Simulation summary

tetragonal InGaP2(001) [zincblende (100)] with a Heusler Co2MnGe(100) overlayer, coincidence cell 3
functional: r2SCAN+rVV10 with HSE06 band edges
remark: this method failed a lab check: a barrier's change between two metals on one substrate
Schottky barrier to the conduction band: 0.992 eV
Schottky barrier to the valence band: 0.788 eV